First-principles data

Pca2_1 ZrO2 (010) slab in vacuum (6 cation layers), polar axis along c, 2×1 supercell, clean surfaces, 2 Gd substituting for Zr in the outermost cation layer, 1 O vacancy, both per 54 Å² supercell
functional: r2SCAN+rVV10
remark: this method missed its lab check; the doped film is only metastable with the dopants in the middle; includes a rearrangement of a face with the dopants in the middle
energy change on dopant segregation from the film center (negative if energetically preferred): 0.105 eV per Gd